First-principles data

We ran PET-OMAD-S (machine-learned potential) on B2 N1 P1 (space group P3m1) and found that its C44 is 157.3 GPa, its Poisson's ratio from the Hill-averaged bulk and shear moduli is 0.198, its Vickers hardness predicted by an empirical model is 24.38 GPa, its polycrystalline P-wave velocity is 11.60 km/s, its S-wave velocity of the polycrystalline material is 7.118 km/s and its Debye temperature ΘD from the average sound velocity is 1138 K.